HSE06 run on Ga dangling bond (backed by three N) with Si in place of the Ga near the interface of SiO2 on the polar faces of GaN, 0.6 Å into the GaN from interface 1, the Ga face, (0001), of GaN against SiO2 (remark: one site in one model; this method missed its lab check) finished: (+2/+1) charge transition level above the VBM of GaN = 1.92 eV, (+1/0) charge transition level above the VBM of GaN = 2.72 eV
HSE06 run on interstitial H near the interface of pseudomorphic Al0.25Ga0.75N on GaN(0001), 2.5 Å into the Al0.25Ga0.75N from interface 1, the Ga face, (0001), of GaN against Al0.25Ga0.75N, bonded to 1 N at charge +1, bonded to 3 Ga at charge -1 (remark: one site in one model; this method missed its lab check) finished: (+1/-1) charge transition level above the VBM of GaN = 2.74 eV, E_CBM(GaN) − ε(+1/-1) = 0.47 eV, (+1/-1) charge transition level above the VBM of Al0.25Ga0.75N = 2.93 eV, E_CBM(Al0.25Ga0.75N) − ε(+1/-1) = 0.78 eV
HISS run on N DB with three Ga back bonds near the Si3N4/GaN interfaces on the polar faces, 1.0 Å into the GaN from interface 2, the N face, (000-1), of GaN against Si3N4 (remark: one site in one model; the same calculation in HSE06 failed its lab check on Si and SiC) finished: (0/-1) charge transition level above the VBM of GaN = 1.76 eV
HISS run on Ga vacancy near the interface of Al2O3 on GaN(0001), 1.6 Å into the GaN from interface 2, the N face, (000-1), of GaN against Al2O3, at a site bonded to 4 N (remark: one site in one model; a metastable level in HSE06; the defect moves or rebonds away from this site; the same calculation in HSE06 missed its lab check) finished: (+2/+1) charge transition level above the VBM of GaN = 2.40 eV, (+2/0) charge transition level above the VBM of GaN = 1.67 eV, (+1/0) charge transition level above the VBM of GaN = 0.93 eV